First-principles data

DFT (PBE) gives a (111)-oriented slab of Co (about 10 Å thick, with Cu for the outermost Co) a work function φ of 4.97 eV. hybrid DFT (HSE06) gives a neutral C antisite on the Si site (C_Si) (site 1 of 4) in SnSi4C5 [Cm] (30-atom cell) a calculated width of the largest electronic gap close to EF of 1.760 eV and a calculated energy gap between occupied and unoccupied states of 1.760 eV. DFT (PBE) predicts that ScCoRh intermetallic [Imma] (remark: doubtful) has a highest spin moment of any atom of 0.776 μB. DFT (LDA) predicts that a neutral P antisite on the Ga site (P_Ga) (site 4 of 5) in InGa5P5Sb [P3m1] (36-atom cell) has a net spin magnetisation per cell of 0.009 μB and a highest spin moment of any atom of 0.000 μB. hybrid DFT (HSE06) predicts that the (010) surface of InAl4P3As2 [Cm] (6.0 Å film) has an E_vac − E_CBM of 4.74 eV. DFT (PBE) gives TiWTa4Al18 intermetallic [Cmmm] an E_form of -0.30 eV atom⁻¹. DFT (r2SCAN) predicts that a neutral Al-site vacancy (V_Al) in lanthanum aluminum oxide (LaAlO3) [I4/mcm] (40-atom cell) has a mean radial shift ⟨Δr⟩ of the defect's first neighbours (negative if inward) of 0.118 Å and a maximum host-atom displacement of 0.165 Å. PBEsol+D3(BJ) predicts that the (010) surface of In2AlPAs2 [Cm] (4.2 Å film) has an E_vac − E_CBM of 3.51 eV. PET-OMat-S (machine-learned potential) gives titanium silicide (TiSi) [Cmmm] a cell volume per atom of 14.6 A^3/atom. optB86b-vdW gives ZrSnHf2Si4O16 [Immm] a calculated VBM–CBM gap of 2.16 eV. DFT (PBEsol) predicts that Al3InP2Sb2 [Cm] (remark: doubtful: it includes the strain energy of another functional's geometry) has an enthalpy of mixing ΔH_mix from the Cm end members In2PSb and Al2PSb of 10.51 meV/atom. PET-MAD-S 1.6+D3(BJ) (machine-learned potential) gives a free-standing 2D crystal of Bi2OS2 [P4/nmm] (2 layers) a cleaving energy of 0.59 J m-2. DFT (PBE) predicts that α-CsPbCl3 has an E_form of -1.57 eV atom⁻¹. PBE+D3(BJ) gives Sn substituting for In (site 1 of 3) in In3GaSe4 [Pm] (8.33% Sn) a calculated width of the largest electronic gap close to EF of 0.263 eV and a calculated energy gap between occupied and unoccupied states of 0.000 eV. PBE+D3(BJ) predicts that a free-standing 2D crystal of indium gallium telluride (In3GaTe4) [Pm] (2 layers) has a hole eff. mass (directional harmonic avg.) of 1.260 mₑ. Experiment gives bulk InSb (sphalerite, F-43m) a band gap of 0.18 eV (at Γ). MS2 predicts that the (110) InSb-I surface (11.5 Å film) has a calculated minimum direct band gap of 0.718 eV.